First-principles data

We ran PBEsol on a (110)-oriented surface of IrMnB<sub>4</sub> (Pmm2) (9.7 Å thick layer) (remark: doubtful) and found that its electronic DOS in a window of about ±0.2 eV centered on the Fermi energy is 0.400 states/eV per atom.

We ran PBE+D3 on the (111) surface of Ag (Fm-3m) (21.1 Å film) and found that its electronic DOS in a window of about ±0.2 eV centered on the Fermi energy is 0.281 states/eV per atom.

We ran PBE+D3(BJ) on Ga incorporated on the Si sublattice in ordered Ge<sub>1.5</sub>Si<sub>1.5</sub>N<sub>4</sub> (P-6) (1 of 6 replaced) (remark: doubtful: the moment doesn't fit the electron count, so bands are partly filled on this k-mesh) and found that its total magnetic moment per cell is 0.778 Bohr magnetons and its maximum local spin moment is 0.061 Bohr magnetons.

When Fe substituting for Co in Co2PBr (P-6m2) (25% Fe) is calculated with PBE (remark: doubtful), the total magnetic moment per cell is 1.968 Bohr magnetons.

We ran PBEsol on As incorporated on the Ge sublattice (site 4 of 5) in ordered Sn<sub>0.375</sub>Ge<sub>0.625</sub> (Pmc2<sub>1</sub>) (10% As-doped) and found that its unit-cell edge length a is 4.322 Å, its b lattice parameter is 7.346 Å, its unit-cell edge length c is 13.82 Å, its average bond length at the dopant site (4 nearest neighbors) is 2.581 Å and its lattice volume change on a per-atom basis is 1.100 %.

We ran LDA on a (10-10)-oriented surface of Ni<sub>2</sub>CoSi<sub>6</sub> (P-3m1) (6.5 Å thick layer) and found that its electronic DOS in a window of about ±0.2 eV centered on the Fermi energy is 0.519 states/eV per atom.

When Heusler SnAg<sub>2</sub>Li is calculated with PBE (remark: doubtful: it includes the strain energy of another functional's geometry), the formation energy per atom is -0.20 eV atom⁻¹.

We ran PBE+D4 on AlCu (P21/m) and found that its electronic DOS in a window of about ±0.2 eV centered on the Fermi energy is 0.207 states/eV per atom.

When Mg3AsP (Cmme) is calculated with SevenNet-0 (machine-learned potential) (remark: doubtful: the cell and its end members may not have kept one structure), the energy relative to the composition-weighted average of Mg<sub>3</sub>P<sub>2</sub> and Mg<sub>3</sub>As<sub>2</sub> in their Pn-3m forms is -6.730 meV/atom.

When a (11-20)-oriented surface of MoP (P-6m2) (6.4 Å thick layer) is calculated with PBEsol, the specific surface energy is 2.65 J/m².

We ran PBE on a (100)-oriented surface of Ni<sub>2</sub>FeMn (I-4m2) (3.5 Å thick layer) (remark: not the ground state) and found that its workfunction is 3.92 eV.

We ran LDA on a (010)-oriented surface of ordered PbZr<sub>0.5</sub>Ti<sub>0.5</sub>O<sub>3</sub> (Amm2) (12.0 Å thick layer) and found that its ionization potential (IP) is 5.67 eV.